Within optB88-vdW, the (100) surface of TiTaCu (P4/nmm) (6.4 Å film) (remark: doubtful: it includes the strain energy of another functional's geometry) is found to have a surface energy of 2.37 J/m².
A (110) slab of TiIn (Pmma, orthorhombic) (10.2-Å-thick slab) was studied in HSEsol (remark: doubtful: it includes the strain energy of another functional's geometry), where its surface energy equals 1.53 J/m².
Within PET-MAD-S 1.6 (machine-learned potential), the (101) surface of WNi3Zn2 (P4/mmm) (5.1 Å film) is found to have a surface energy of 2.31 J/m².
The (110) surface of Zr4CN (I41md) (10.8 Å film) was studied in PET-OMat-S (machine-learned potential), where its surface energy equals 1.96 J/m².
Within HSE06, a (100) slab of Ni3Sn2Sb (Cmcm, orthorhombic) (11.8-Å-thick slab) (remark: doubtful: it includes the strain energy of another functional's geometry) is found to have a surface energy of 1.36 J/m².
Within LDA, a (100) slab of Ag3In (I4/mmm, tetragonal) (6.2-Å-thick slab) (remark: doubtful: it includes the strain energy of another functional's geometry) is found to have a surface energy of 1.16 J/m².
Within BEEF-vdW, a (101) slab of BaMgAsH (P4/nmm, tetragonal) (11.9-Å-thick slab) is found to have a surface energy of 0.68 J/m².
Within SevenNet-l3i5 (machine-learned potential), the (11-20) surface of BaCaAg2Zn2 (P-3m1) (9.3 Å film) is found to have a surface energy of 0.49 J/m².
Within r²SCAN, a (100) slab of Sc2Pd2Sn (P4/mbm, tetragonal) (11.2-Å-thick slab) is found to have a surface energy of 1.44 J/m².
A (100) slab of La2Ni2Ga (C2/c, monoclinic) (13.6-Å-thick slab) was studied in r²SCAN, where its surface energy equals 0.87 J/m².
Within PET-OMat-S (machine-learned potential), a (010) slab of Zr6IrCu5 (Cmmm, orthorhombic) (13.6-Å-thick slab) (remark: doubtful: the cells may differ in a second way, such as a distortion that only some of them made, so their differences needn't come from the stated change) is found to have a surface energy of 1.45 J/m².
Within r²SCAN, a (10-10) slab of InGa3Al2N6 (P31m, trigonal) (14.5-Å-thick slab) is found to have a surface energy of 2.16 J/m².
Within r²SCAN, a (110) slab of CrPt5 (P4/mmm, tetragonal) (7.7-Å-thick slab) is found to have a surface energy of 2.01 J/m².
The (10-11) surface of Ta2NbIn2Se6 (R32) (15.2 Å film) was studied in PBEsol, where its surface energy equals 0.99 J/m².
The (10-10) surface of Ca2CdO3 (P-3m1) (5.9 Å film) was studied in HSEsol (remark: doubtful: it includes the strain energy of another functional's geometry), where its surface energy equals 1.54 J/m².
Within r²SCAN+SOC, the (100) surface of RhAu3Cu4 (C2/m) (4.0 Å film) (remark: doubtful: it includes the strain energy of another functional's geometry) is found to have a surface energy of 1.58 J/m².
A (110) slab of Co4Ga3Al (P4/mmm, tetragonal) (10.0-Å-thick slab) was studied in HISS (remark: doubtful: it includes the strain energy of another functional's geometry), where its surface energy equals 2.06 J/m².
A (11-20) slab of TiMoAlC (P63mc, hexagonal) (7.5-Å-thick slab) was studied in PET-OMAD-S (machine-learned potential), where its surface energy equals 2.77 J/m².
A (110) slab of CoPt4 (I4/m, tetragonal) (4.3-Å-thick slab) was studied in MEAM (force field), where its surface energy equals 2.68 J/m².
Within mBEEF, a (010) slab of Pd6AuSb2 (C2/m, monoclinic) (8.3-Å-thick slab) (remark: doubtful: it includes the strain energy of another functional's geometry) is found to have a surface energy of 0.99 J/m².
A (100) slab of TaAsO5 (P4/n, tetragonal) (10.0-Å-thick slab) was studied in r²SCAN, where its surface energy equals 1.34 J/m².
Within HSE06, a (100) slab of CaFeCoC2 (I-4m2, tetragonal) (8.5-Å-thick slab) (remark: doubtful: it includes the strain energy of another functional's geometry) is found to have a surface energy of 2.10 J/m².
Within PBEsol, a (010) slab of LaBi2Sb2 (Cmcm, orthorhombic) (13.7-Å-thick slab) is found to have a surface energy of 0.33 J/m².
Within r²SCAN+SOC, a (110) slab of Ag2ZnF5 (Cmcm, orthorhombic) (8.0-Å-thick slab) is found to have a surface energy of 0.27 J/m².
Within optB88-vdW, a (11-20) slab of V4N2PAs (P-6m2, hexagonal) (7.5-Å-thick slab) (remark: doubtful: it includes the strain energy of another functional's geometry) is found to have a surface energy of 1.81 J/m².
Within SCAN, a (110) slab of rutile titania (6.5-Å-thick slab) (remark: doubtful: it includes the strain energy of another functional's geometry) is found to have a surface energy of 0.59 J/m². In experiments on TiO2 (rutile, P42/mnm), the mean surface energy is 2.2 J/m² (surface enthalpy).
Within WC, a (0001) slab of Rh2In3 (P-3m1, trigonal) (21.9-Å-thick slab) (remark: doubtful: it includes the strain energy of another functional's geometry) is found to have a surface energy of 1.03 J/m².
Within PET-MAD-S 1.6 (machine-learned potential), a (010) slab of Y2RhSn (P21/m, monoclinic) (3.9-Å-thick slab) is found to have a surface energy of 1.15 J/m².
Within r²SCAN+D3(BJ), the (100) surface of SrMgAgSn2 (I-4m2) (11.5 Å film) is found to have a surface energy of 1.00 J/m².
A (100) slab of YNi2SiP (I4mm, tetragonal) (5.8-Å-thick slab) was studied in vdW-DF-cx, where its surface energy equals 2.18 J/m².
The (110) surface of Ti2NbIn (Fm-3m) (4.6 Å film) was studied in PBEsol, where its surface energy equals 1.86 J/m².
Within optPBE-vdW, the (001) surface of CdHfF6 (Fm-3m) (4.2 Å film) (remark: doubtful: it includes the strain energy of another functional's geometry) is found to have a surface energy of 0.40 J/m².